Calculated properties

At the level of a mean-field microkinetic model on optB88-vdW//rev-vdW-DF2 (worse than guessing on published processes), thermal ALD of TiSi2 on Si-terminated C49-TiSi2(021) (axes a < c < b) from TiCpCl3, then SiH3Cl (doses: 10 Pa for 2 s then 100 Pa for 10 s, with 5 s purges) (remark: this model missed its lab check; the model has no sink for the precursor's carbon, so any that stays limits growth; saturation is unsure, as dense layers rebuild the surface; no growth of TiSi2; that may be false, as this functional puts deposition too far uphill) shows a net Si atom uptake per ALD cycle at 100 °C of 0.00 atoms/nm² and a net Ti atom uptake per ALD cycle at 100 °C of 0.00 atoms/nm².